Computed values

NiPd14Ag in Amm2 / r2SCAN / net spin moment 0.38 μ_B/atom
HgC4N2H4Cl2 in Imma, orthorhombic / r2SCAN+rVV10 / Cl quadrupolar coupling constant C_Q (absolute value) 17.0 MHz / highest Cl NQR frequency 8.53 MHz